When subsurface interstitial O under the Co/Si-terminated CoSi2(110) surface (the most weakly bound atom of an adsorbed layer of 9.9 O atoms/nm² (8 per cell), with the others left on the surface, most stable site 2.15 to 4.3 Å deep) is calculated with rev-vdW-DF2, the perpendicular height of oxygen measured from the outermost atoms of the clean surface is -2.42 angstrom, the minimum O–Si interatomic distance is 1.70 angstrom, the minimum O–Co interatomic distance is 1.91 angstrom, the minimum separation between this O and the remaining O adatoms is 3.76 angstrom and the Bader net atomic charge Q(O) is -1.55 e.